DFT results

Task: estimate the hybrid DFT (HSE06) result for polar orthorhombic Hf<sub>0.5</sub>Zr<sub>0.5</sub>O<sub>2</sub> (space group 29) with cation-site Ga at 18.8% and compensating O vacancies on 4.69% of the O sublattice (stress-free, one quasi-random Hf13Zr13Ga6O61 cell, single domain, axis 1 the long one and 3 along the polarization as counted from fluorite) (remark: not checked against measurements).
Answer: piezoelectric tensor component e<sub>33</sub> -1.60 C m⁻², piezoelectric tensor component e<sub>31</sub> -1.49 C m⁻², piezoelectric tensor component e<sub>32</sub> -1.12 C m⁻², piezoelectric tensor component e<sub>15</sub> -0.18 C m⁻² and piezoelectric tensor component e<sub>24</sub> 0.34 C m⁻²

Task: estimate the DD-RSH-CAM result for interstitial Cl in Si2CN4 (Aea2) (remark: a lower state may be missing; this method missed its lab check).
Answer: ε(0/+) − E<sub>v</sub> 2.10 eV, E<sub>c</sub> − ε(0/+) 5.37 eV, ε(-/0) − E<sub>v</sub> 2.71 eV and E<sub>c</sub> − ε(-/0) 4.76 eV

Task: estimate the harmonic transition-state theory on r2SCAN+rVV10//rev-vdW-DF2 result for the decomposition of surface-bound C<sub>2</sub>H<sub>2</sub> to 2 surface-bound CH fragments on the Mo(110) facet (remark: the same calculation in rev-vdW-DF2 missed its lab check on barriers).
Answer: log10 of the forward rate constant in s⁻¹ at 200 °C 2.5, log10 of the forward rate constant in s⁻¹ at 300 °C 4.4, log10 of the forward rate constant in s⁻¹ at 400 °C 5.8, log10 of the reverse rate constant in s⁻¹ at 300 °C, per site at unit coverages 2.1 and log10 of the reactive sticking probability at 300 °C 0.0

Task: estimate the PBEsol on rescaled r2SCAN geometries result for a hydrogen interstitial in cubic Cu (Fm-3m) (under 1 bar of H2, if no compound forms).
Answer: log₁₀ c<sub>eq</sub> (dissolved H atoms per host atom, T = 100 °C) -6.8, log₁₀ c<sub>eq</sub> (dissolved H atoms per host atom, T = 400 °C) -5.2 and log₁₀ c<sub>eq</sub> (dissolved H atoms per host atom, T = 800 °C) -4.5

Q: What does harmonic transition-state theory on optB88-vdW//rev-vdW-DF2 give for the reaction Ti(NH2)CpCl2* → TiCp(NH)Cl2* + H* on N/Ti-terminated TiN(100) (remark: the same calculation in rev-vdW-DF2 missed its lab check on barriers; further bonds break past the saddle)?
A: The log10 of the forward rate constant in s⁻¹ at 200 °C is 1.3, the log10 of the forward rate constant in s⁻¹ at 300 °C is 3.4, the log10 of the forward rate constant in s⁻¹ at 400 °C is 4.8 and the log10 of the reverse rate constant in s⁻¹ at 300 °C, per site at unit coverages is 8.0.

Task: estimate the rev-vdW-DF2 result for the reaction MoOCl4* + H* → MoOCl3* + HCl* on Si-terminated Mo3Si(110) (remark: this method missed its lab check; the saddle is only one stage's, and another may be higher; DFT didn't follow the whole path).
Answer: barrier height from the separately adsorbed reactants 1.03 eV

Q: What does ωB97M-V/SMD//B3LYP-D4 give for the first transition state in the aqueous cleavage of the Si-O bond of Si(CH3)3-OSiH3 (a cluster model of a low-k organosilicate) by H2O2 (keeping its O-O bond) (3 further explicit waters, etchant at 1 mol/L, associative path; at this point: Si-O forms and 2 H transfers)?
A: The Wiberg bond index of the Si–O bond to the leaving group is 0.45, the net atomic charge of the silicon centre from intrinsic atomic orbitals is 1.50 e, the IAO partial charge of the leaving oxygen atom is -1.01 e and the Si-O Wiberg bond order (forming bond) is 0.37.

Task: estimate the DFT (r2SCAN) result for an O atom (bonded to 1 In, 1 Ga and 1 Zn; 3.78 Å from the defect) at interstitial H (charge +1; as a hydroxyl; nearest metals Zn at 2.7 Å, Zn at 2.7 Å, Zn at 2.7 Å, Zn at 3.5 Å and In at 3.8 Å) in InGaZnO<sub>4</sub> (amorphous, low density, 5.24 g/cm³) (remark: not checked against measurements; a learned potential made the glass; without the cell's charged background, about 0.2 eV higher per unit of positive charge; with the core hole its sign may differ).
Answer: O 1s binding energy shift in the initial-state approximation, relative to the O mean in the pristine film -0.36 eV and initial-state ΔBE(O 1s) vs. the same atom without the defect -0.13 eV

Q: What does ωB97X-D3(BJ) give for the gas-phase silylation GeCl4 + SiH2Cl2 → GeCl3SiHCl2 + HCl?
A: The Ge–Cl interatomic distance for the bond that reacts in the first reactant is 2.11 Å, the Mayer bond order (MBO) of the reactive Ge–Cl bond in the first reactant is 1.12, the atomic charge of Ge in the first reactant from Hirshfeld population analysis is 0.42 e, the length of the reacting H–Si bond in the second reactant is 1.47 Å and the Mayer bond order (MBO) of the reactive H–Si bond in the second reactant is 0.94.

Q: What does r2SCAN+rVV10 give for a pseudomorphic Co overlayer on Mo(100) (remark: this method missed its lab check on wetting; the slab's magnetism may be an artefact; the reference is hcp Co, though this method puts fcc lower)?
A: The energy change per atom on transferring metal from its unstrained bulk to monolayer 1 (negative when it wets) is -0.31 eV, the differential formation energy per atom of monolayer 2 (reference: unstrained bulk metal) is 0.05 eV, the differential formation energy per atom of monolayer 3 (reference: unstrained bulk metal) is 0.21 eV and the areal energy cost of depositing the first monolayer from the bulk metal (negative if favorable) is -0.50 J m-2.

Task: estimate the transition-state theory on optB88-vdW//r2SCAN+rVV10 (no better than guessing on published processes) result for the initial uptake of tetrakis(ethylmethylamido)hafnium with no inhibitor on Ru(0001), with a quarter layer of O in hcp hollows (2×2) versus amorphous SiO2 with 4.1 OH per nm² (precursor at 10 Pa) (remark: r2SCAN+rVV10 missed its lab check on sticking probabilities; first steps on ideal surfaces, not a film's selectivity; one patch of a glass that a learned potential made; the slab has a lower form; this approach missed its lab check on selectivity; uptake on O-covered Ru may be too high; uptake on SiO2 may be too high).
Answer: log10 of the uptake rate on O-covered Ru over that on SiO2 (150 °C) 0.0, log10 of the uptake rate on O-covered Ru over that on SiO2 (250 °C) 0.0 and log10 of the uptake rate on O-covered Ru over that on SiO2 (350 °C) 0.0

Task: estimate the PBEsol ΔSCF on r2SCAN geometries result for Ge on Si's site next to interstitial O in β-Si3N4 (P63/m) (charge 0, atom: Ge with 4 N at 1.80 to 1.88 Å, part of the defect) (remark: such values missed their lab check).
Answer: Ge 2p BE shift referenced to the germanium-on-silicon defect with charge 0 0.21 eV

Q: What does ωB97X-D3(BJ) give for the gas-phase conversion of MoOCl<sub>4</sub> to MoO(SiH<sub>3</sub>)Cl<sub>3</sub> via silylation by SiH<sub>4</sub> with release of HCl?
A: The Mo–Cl interatomic distance for the bond that reacts in the first reactant is 2.27 Å, the Mayer bond order (MBO) of the reactive Mo–Cl bond in the first reactant is 1.09, the atomic charge of Mo in the first reactant from Hirshfeld population analysis is 0.82 e, the length of the reacting H–Si bond in the second reactant is 1.48 Å and the Mayer bond order (MBO) of the reactive H–Si bond in the second reactant is 0.96.

Task: estimate the PBE0-D3(BJ) result for the gas-phase reaction BiH2(NH2) → BiH + NH3 (remark: not checked against measurements; spin-orbit coupling is treated only roughly).
Answer: molar enthalpy of reaction, Δ_rH_m, at 298 K -25.4 kJ mol⁻¹ and reaction entropy at 298 K and 1 bar 112 J/(mol K)

Q: What does PBE0-D3(BJ)//ωB97X-D3(BJ) give for the gas-phase dissociation WOCl4(PMe3) → WOCl4 + PMe3 (remark: not checked against measurements)?
A: The bond cleavage energy at 0 K is 1.14 eV.

Q: What does DFT (r2SCAN) give for hexagonal Ta<sub>5</sub>N<sub>6</sub> (P6<sub>3</sub>/mcm)?
A: The mean net atomic charge of Ta from Bader (QTAIM) analysis is 2.05 e and the mean net atomic charge of N from Bader (QTAIM) analysis is -1.71 e.